Simulation summary

DFT (PBEsol) predicts that HfNbCr4 (#216) (+3% biaxial strain in the (110) plane) has a DOS near EF (about ±0.2 eV) of 0.680 states/eV per atom, a strain energy of 24.80 meV/atom and an average of the two in-plane principal stresses (tension taken as positive) of 9.062 GPa.

SCAN gives InAlPSb (R3m) (-3.6% biaxial strain in the (0001) plane, other dimensions held) a DOS near EF (about ±0.2 eV) of 0.116 states/eV per atom.

optB88-vdW predicts that Pt2ZrS4Te2 (#156) has a DOS near EF (about ±0.2 eV) of 0.222 states/eV per atom.

DFT (PBEsol) gives RhPd (#164) a DOS near EF (about ±0.2 eV) of 1.882 states/eV per atom, an avg. Fermi velocity vF of 2.693 10⁵ m/s, a directionally averaged bare plasma frequency of 6.352 eV, an ωp (basal plane) of 6.407 eV, an unscreened plasma frequency along c of 6.242 eV and a (ρλ)_avg over directions of 5.126 10⁻¹⁶ Ω m².

BLYP predicts that ordered Sn0.2Ge0.8 (#160) (at 6 GPa) has a DOS near EF (about ±0.2 eV) of 0.054 states/eV per atom.

DFT-LDA predicts that LaHfNi2 (Amm2) has a DOS near EF (about ±0.2 eV) of 0.800 states/eV per atom and an avg. Fermi velocity vF of 3.375 10⁵ m/s.

r2SCAN+D3(BJ) predicts that SrMgZnGa2 (#119) (at 3 GPa) has a DOS near EF (about ±0.2 eV) of 0.373 states/eV per atom.

LDA (VWN) predicts that Ti5Te (#65) (at 8 GPa) has a DOS near EF (about ±0.2 eV) of 1.377 states/eV per atom.

BEEF-vdW gives Ca2Pt2Ga (#71) a DOS near EF (about ±0.2 eV) of 0.446 states/eV per atom.

r2SCAN+rVV10 gives SrNiPtZn2 (#63) (remark: doubtful) a DOS near EF (about ±0.2 eV) of 0.328 states/eV per atom.

DFT-LDA gives SnTiGe2Te2 (#99) a DOS near EF (about ±0.2 eV) of 0.436 states/eV per atom.

AM05 predicts that BaCaIrAgN (Imma) has a DOS near EF (about ±0.2 eV) of 0.425 states/eV per atom.

DFT (PBEsol) predicts that LaRu2SiAs (#107) (+1% biaxial strain in the (001) plane, other dimensions held) has a DOS near EF (about ±0.2 eV) of 0.443 states/eV per atom, a strain energy of 4.172 meV/atom and an average of the two in-plane principal stresses (tension taken as positive) of 3.727 GPa.

LDA+SOC predicts that HfGaS (#129) has a DOS near EF (about ±0.2 eV) of 0.392 states/eV per atom.

r2SCAN meta-GGA gives AuZn2Ga (#123) a DOS near EF (about ±0.2 eV) of 0.272 states/eV per atom, a directionally averaged bare plasma frequency of 7.907 eV, an ωp (basal plane) of 8.203 eV, an unscreened plasma frequency along c of 7.280 eV, a (ρλ)_avg over directions of 9.756 10⁻¹⁶ Ω m² and an in-plane ρ0 × λ (⊥ c) of 8.999 10⁻¹⁶ Ω m².

SCAN gives Ni2AuGa (#123) (remark: doubtful: the average over energy may be far from the value at the Fermi level itself, and can even change the other way) a DOS near EF (about ±0.2 eV) of 0.520 states/eV per atom and an avg. Fermi velocity vF of 1.900 10⁵ m/s.